Within transition-state theory on r2SCAN+rVV10, the reaction O-[C3H9Si]* + Zr(NMe2)4 → O-Zr(NMe2)3* + [C3H9Si]NMe2 (Zr(NMe2)4 = tetrakis(dimethylamido)zirconium) at a full inhibitor layer of (dimethylamino)trimethylsilane (bound by SiMe3(NMe2) + H* → SiC3H9* + C2H7N; 2.8 per nm²) on amorphous SiO2 with 4.1×10¹⁴ OH/cm² (cell footprint 1.45 nm², gas pressure set to 10 Pa) (remark: not checked against measurements; one patch of a glass that a learned potential made; the slab has a lower form; with estimated vibrations) is found to have a log10(net TOF / s⁻¹) at 150 °C, without competing reactions of -25.0, a log10(net TOF / s⁻¹) at 250 °C, without competing reactions of -21.4 and a log10(net TOF / s⁻¹) at 350 °C, without competing reactions of -19.0.